Calculated properties

## tetragonal RhCoAl₂ in P4/mmm, uniaxial strain ε = +1.5% along [100]
DFT (PBE) results
volume: 12.7 Å³/atom

## trigonal Bi₂NbS₃ in P-3m1, at 1 GPa
DFT (LDA) results
remark: doubtful
density of states at the Fermi level: 0.624 states/eV per atom